First-principles data

rhombohedral Pd-Ni-Au compound Pd2NiAu (10-10) surface (R-3m), 4.8-Å-thick slab by r²SCAN → magnetic moment 0.37 Bohr magnetons per atom
Sc2CoGa, (110) film, about 9 Å thick by HSE (remark: not the ground state) → magnetic moment 0.20 Bohr magnetons per atom
trigonal Fe-Al compound Fe2Al (0001) surface (P-3m1), 7.6-Å-thick slab by GGA-PBEsol → magnetic moment 1.42 Bohr magnetons per atom
CrNi5Zn4 (P4/mmm), (110) surface, 5.5 Å film by GGA-PBEsol (remark: doubtful) → magnetic moment 0.13 Bohr magnetons per atom
Fe8Al3 (R-3m), (10-11) surface, 3.4 Å film by r²SCAN → magnetic moment 1.98 Bohr magnetons per atom
ZrCo4P2 (P42/mnm) by HSE → magnetic moment 0.90 Bohr magnetons per atom
orthorhombic copper molybdenum oxide (CuMoO4) (Cmcm) by r2SCAN+rVV10 → magnetic moment 0.17 Bohr magnetons per atom
monoclinic Pt-Ni-Al compound Pt6Ni5Al (100) surface (C2/m), 12.9-Å-thick slab by BEEF-vdW → magnetic moment 0.35 Bohr magnetons per atom